At the DFT-LDA level, a neutral Ca vacancy in Sr2CaSnTe4 in P2/m (32-atom cell, from the pure elements) (remark: doubtful: it includes the strain energy of another functional's geometry) shows a ΔE_f of 5.56 eV.